Calculated properties

Electron carriers in rhombohedral B4 Ga3 La1 O12 in R32 was studied in HSE06+SOC, where its S at carrier concentration 1e+18 cm⁻³ and T = 900 K equals -681 uV/K, its S at carrier concentration 1e+19 cm⁻³ and T = 900 K equals -483 uV/K, its S at carrier concentration 1e+20 cm⁻³ and T = 900 K equals -290 uV/K and its S at carrier concentration 1e+21 cm⁻³ and T = 900 K equals -113 uV/K.